r²SCAN+rVV10 run on amorphous SiO2 of low density, one Xe atom, at one cell's bottleneck, in a ring of 8 Si and 8 O atoms, centred 2.7 Å from the nearest atom of the undisturbed glass, closest contact Xe to O 3.03 Å, at the transition state (remark: the glass is a bond-switching model) finished: highest harmonic eigenfrequency of the guest with the glass immobilised = 110 cm⁻¹, ω_harm of the guest (2nd highest mode, fixed host) = 70 cm⁻¹